DFT results

Task: estimate the PBEsol result for Ba3Al2SnO8 [Cm].
Answer: direction-averaged hole mass m<sub>h</sub> (harmonic mean) 1.901 m₀

Task: estimate the PBE result for Ba<sub>2</sub>HfO<sub>6</sub>Zr [P4/mmm].
Answer: ΔE<sub>f</sub> -3.34 eV per atom